Simulation summary

Formula  System  Method  Remark  Hirshfeld-partitioned spin magnetization on Bi [μ_B]  net magnetic moment (spin) [μ_B]
Bi single atom on free-standing 1H-phase MoS2 monolayer with one Re dopant occupying one Mo site  where the adatom comes to rest  r²SCAN+rVV10  the spin state depends on the k-mesh  2.54  2